Calculated properties

HSE06 on r²SCAN geometries gives an O atom (neighbours In at 2.11 Å (which has 4 O), In at 2.14 Å (6 O), In at 2.20 Å (5 O), In at 2.21 Å (6 O); 2.64 Å from the defect) at an O vacancy (charge +1; the missing O was bonded to 4 In; nearest metals In at 2.2 Å, In at 2.2 Å, In at 2.3 Å, In at 2.3 Å and In at 3.4 Å) in amorphous In-Ga-Zn oxide (In:Ga:Zn = 10:1:1) (remark: a learned potential made the glass; it may ionize in a larger cell; this form is never the stable one in HSE06) a s contribution to the local spin moment in the PAW sphere of 0.008 electrons and a l = 1 projected spin population in the atom's PAW augmentation sphere of 0.038 electrons. HSE06 on r²SCAN geometries predicts that a Ga atom (neighbours O at 1.84, 1.84 and 1.89 Å; nearest metal Zn at 2.91 Å; 1.83 Å from the defect) with the most spin in its sphere at an O vacancy (charge +1; the missing O was bonded to 2 Ga and 2 Zn; nearest metals Ga at 1.8 Å, Ga at 1.9 Å, Zn at 2.5 Å, Zn at 2.7 Å and Zn at 3.3 Å) in amorphous In-Ga-Zn oxide (In:Ga:Zn = 1:1:4) (remark: a learned potential made the glass; it may ionize in a larger cell; this form is never the stable one in HSE06) has a s contribution to the local spin moment in the PAW sphere of 0.107 electrons, a l = 1 projected spin population in the atom's PAW augmentation sphere of 0.090 electrons and a local d spin magnetization in the PAW sphere of 0.009 electrons. HSE06 on r²SCAN geometries predicts that an O atom (neighbours Ga at 1.90 Å (which has 4 O), Ga at 1.90 Å (3 O), Ga at 2.01 Å (5 O); 2.61 Å from the defect) at an O vacancy (charge +1; the missing O was bonded to 1 Ga and 2 Zn; nearest metals Ga at 1.9 Å, Zn at 2.3 Å, Zn at 2.5 Å, Ga at 3.3 Å and Ga at 3.5 Å) in amorphous ternary oxide containing gallium and zinc in a mole ratio of 5 to 1 (remark: a learned potential made the glass; this form is never the stable one in HSE06) has a s contribution to the local spin moment in the PAW sphere of 0.008 electrons and a l = 1 projected spin population in the atom's PAW augmentation sphere of 0.056 electrons. HSE06 on r²SCAN geometries gives a Ga atom (neighbours O at 1.84, 1.85, 1.87 and 1.88 Å; nearest metal Ga at 3.07 Å; 3.31 Å from the defect) at an O vacancy (charge +1; the missing O was bonded to 2 In and 1 Ga; nearest metals In at 1.1 Å, In at 2.4 Å, Ga at 2.9 Å, Ga at 3.3 Å and Zn at 3.7 Å) in a-InGaZnO$_{4}$ (cooling rate 270 K/ps) (remark: a learned potential made the glass; the structure isn't a minimum in HSE06; this form is never the stable one in HSE06) a s contribution to the local spin moment in the PAW sphere of 0.002 electrons, a l = 1 projected spin population in the atom's PAW augmentation sphere of -0.001 electrons and a local d spin magnetization in the PAW sphere of 0.002 electrons. HSE06 on r²SCAN geometries gives a Zn atom (neighbours O at 1.94, 2.02, 2.05 and 2.13 Å; nearest metal Ga at 2.95 Å; 1.86 Å from the defect) at an O vacancy (charge +1; the missing O was bonded to 2 Ga and 1 Zn; nearest metals Ga at 1.6 Å, Zn at 1.9 Å, Ga at 2.5 Å, Ga at 3.0 Å and In at 3.5 Å) in amorphous In-Ga-Zn-O (In:Ga:Zn = 1:3:2) (remark: a learned potential made the glass; it may ionize in a larger cell; this form is never the stable one in HSE06) a s contribution to the local spin moment in the PAW sphere of 0.012 electrons, a l = 1 projected spin population in the atom's PAW augmentation sphere of 0.010 electrons and a local d spin magnetization in the PAW sphere of 0.005 electrons. LAK on r²SCAN geometries predicts that an O atom (neighbours Ga at 1.84 Å (which has 4 O), Ga at 1.84 Å (4 O), Zn at 2.03 Å (4 O); 2.49 Å from the defect) at interstitial H (charge 0; as H on metal; nearest metals Zn at 1.7 Å, Zn at 1.8 Å, Ga at 3.2 Å, Ga at 3.3 Å and Ga at 3.3 Å) in amorphous ternary oxide containing gallium and zinc in a mole ratio of 1 to 1 (remark: a learned potential made the glass; the structure isn't a minimum in HSE06; this form is never the stable one in HSE06) has a s contribution to the local spin moment in the PAW sphere of 0.004 electrons and a l = 1 projected spin population in the atom's PAW augmentation sphere of 0.062 electrons. LAK on r²SCAN geometries gives a Zn atom (neighbours O at 1.95, 1.97, 2.06 and 2.10 Å; nearest metal In at 2.94 Å; 4.24 Å from the defect) at interstitial H (charge 0; as H on metal; nearest metals Zn at 1.8 Å, In at 2.3 Å, In at 2.8 Å, Zn at 3.0 Å and Ga at 3.1 Å) in amorphous In-Ga-Zn-O (In:Ga:Zn = 3:1:2) (remark: a learned potential made the glass; the structure isn't a minimum in HSE06; this form is never the stable one in HSE06) a s contribution to the local spin moment in the PAW sphere of 0.002 electrons, a l = 1 projected spin population in the atom's PAW augmentation sphere of 0.002 electrons and a local d spin magnetization in the PAW sphere of 0.003 electrons. HSE06 on r²SCAN geometries gives an O atom (neighbours Ga at 1.83 Å (which has 3 O), Zn at 1.95 Å (4 O), Zn at 1.97 Å (4 O); 2.77 Å from the defect) at an O vacancy (charge +1; the missing O was bonded to 1 In, 1 Ga and 2 Zn; nearest metals Ga at 1.9 Å, Zn at 1.9 Å, In at 2.1 Å, Zn at 2.4 Å and In at 3.3 Å) in amorphous In-Ga-Zn-O (In:Ga:Zn = 1:1:2) (remark: a learned potential made the glass; it may ionize in a larger cell; this form is never the stable one in HSE06) a s contribution to the local spin moment in the PAW sphere of 0.006 electrons and a l = 1 projected spin population in the atom's PAW augmentation sphere of 0.057 electrons.